DFT results

[HISS] Al5P3As2, (010) film, about 8 Å thick ({110} on the underlying cubic axes), with Sb for the outermost As: IP = 6.16 eV
[SG4] Cs₂KI₃ (cesium potassium iodide), film with its surfaces parallel to the (11-20) planes, t_film ≈ 10 Å, surface ∥ parent {110}_cubic, outermost Cs → Rb: IP = 5.21 eV
[HISS] Ca₅As₄P₄ in C2/m, monoclinic, (010)-oriented surface, 12.1 Å thick layer: IP = 4.27 eV
[rVV10] CaSn₂S₅ (calcium tin sulfide) in Pmmn, orthorhombic, atomically thin sheet, layer count 1: IP = 6.36 eV
[HSE03] In₅PAs₂Sb₂ in I-4m2, tetragonal, (100)-oriented surface, 4.4 Å thick layer: IP = 4.93 eV
[mBEEF] Cs2SnCl3Br in I4mm, (100) surface, 13.7 Å film: IP = 4.82 eV
[MS2] BeP₂ (beryllium phosphide) in P4₁2₁2, tetragonal, (001)-oriented surface, 4.2 Å thick layer: IP = 5.63 eV
[HISS] MgZn₂Te₃ (magnesium zinc telluride) in I-4m2, tetragonal, (100)-oriented surface, 6.5 Å thick layer: IP = 6.11 eV
[GGA-PBEsol] MgHf₂O₅ (magnesium hafnium oxide) in Cmcm, orthorhombic, (001)-oriented surface, 5.2 Å thick layer: IP = 5.48 eV
[r²SCAN] Mg2Cd3Se2Te3 in I-4m2, (100) surface, 8.9 Å film: IP = 5.87 eV
[LDA] MgHgZn₂S₄ (magnesium mercury zinc sulfide) in R3m, rhombohedral, (11-20)-oriented surface, 5.9 Å thick layer: IP = 6.15 eV
[HSE] In₂Se₅ (indium selenide) in I4/m, tetragonal, (100)-oriented surface, 10.9 Å thick layer: IP = 6.56 eV
[LDA] CsKNaP (cesium potassium sodium phosphide) in P-3m1, trigonal, (10-10)-oriented surface, 9.0 Å thick layer: IP = 1.23 eV
[r²SCAN] MgHfO₃ (magnesium hafnium oxide) in R-3, rhombohedral, (10-11)-oriented surface, 13.1 Å thick layer: IP = 6.53 eV
[r²SCAN] In4P3As in P3m1, (11-20) surface, 10.5 Å film: IP = 5.44 eV
[HSE] CaAl₂Te₄ (calcium aluminum telluride), film with its surfaces parallel to the (100) planes, slab thickness of about 12 Å, surface indexed in the ordered cell: IP = 6.04 eV